We ran CCSD(T)//ωB97X-D3(BJ) on the gas-phase dissociative ionization e⁻ + MnH2 → MnH + H⁺ + 2 e⁻ (remark: not checked against measurements; a ground state's spin is unsure) and found that its thermochemical threshold energy at 0 K is 16.59 eV. When a Si dangling bond (backed by two Si and one Ge, a centre of the Pb family) with B in place of the Si near the interface of SiO2 on strained Si0.5Ge0.5(001), lattice-matched in-plane to Si (distance from interface 1 into the Si0.5Ge0.5: 0.9 Å) is calculated with HISS (remark: one site in one model; the same calculation in HSE06 missed its lab check), the transition level above valence band of Si0.5Ge0.5 (0/-1) is 0.85 eV. We ran one-shot HSE06 on r2SCAN+rVV10 orbitals and geometries on a free-standing (111) film of 8 cation layers cut from polar orthorhombic (Pca21) Hf0.5Zr0.5O2 (polar axis c, Hf and Zr in alternate planes, bare) (remark: not checked against measurements; includes the effect of the field from its faces' net charge) and found that its excess energy per surface area (mean of both faces, relative to the crystal) is 1.374 J/m² and its energy relative to the bulk monoclinic (P21/c) phase is 309.4 meV per cation. When aluminum-site arsenic (AsAl) in ordered In0.125Al0.875N [Cm] (ordered compound, not a random alloy, Wyckoff site 2a, 4 × N at d_avg = 1.91 Å) is calculated with DD-RSH-CAM (remark: a charge may not be stable), the transition level above valence band (0/-1) is 4.72 eV, the transition level below conduction band (0/-1) is 0.50 eV, the transition level above valence band (-1/-2) is 4.74 eV and the transition level below conduction band (-1/-2) is 0.48 eV. We ran rev-vdW-DF2 on CHCHCHCCHCHC* + O* → CCHCHCCHCHC* + OH* on Rh(211) (remark: this method missed its lab check) and found that its activation barrier from the separately adsorbed reactants is 1.42 eV. We ran r²SCAN on Al on Ga's site next to interstitial H in InGaZnO4 [P2/m] (Ga and Zn ordered in rows, charge +1, atom: O with 1 H at 0.97 Å, 1 Al at 1.86 Å and 2 Zn at 2.11 to 2.12 Å, 1.0 Å from the defect) and found that its Bader charge of O (ground state) is -1.41 e and its change in the Bader charge of O (from the perfect crystal) is -0.11 e. When a Si dangling bond (backed by two C and one N) near the interface of nitrided SiO2 on 4H-SiC(11-20) (0.6 Å into the 4H-SiC from interface 1, total charge -1, reaction: Si-H + H in a bond of the channel → bare Si + H2) is calculated with r²SCAN (remark: one path at one site in one model; more than one step, with one saddle converged; only H's modes are counted, with one too many at the saddle; the same calculation in HSE06 missed its lab check), the zero-point correction to the forward barrier (with hydrogen) is -0.019 eV, the zero-point correction to the forward barrier (with deuterium) is -0.014 eV, the zero-point correction to the reverse barrier (with hydrogen) is 0.075 eV, the zero-point correction to the reverse barrier (with deuterium) is 0.053 eV, the zero-point correction to the reaction energy (with hydrogen) is -0.095 eV and the zero-point correction to the reaction energy (with deuterium) is -0.067 eV. When a (100) superlattice of rutile TiO2 and SnO2 (2 and 1 cation planes in turn, stress-free) is calculated with PBEsol (remark: not checked against measurements; the rutile cell can't hold a distortion that may lower it), the energy relative to 0.667 rutile TiO2 + 0.333 rutile SnO2 is 54.9 meV per formula unit.